{"compound": "Na9Li4Fe3Zr3Ti5O27", "space_group": "P3", "method": "HSE06, on the structure from r2SCAN, of the electrons alone, at long wavelengths", "refractive index in HSE06": 1.968, "birefringence in HSE06": 0.231}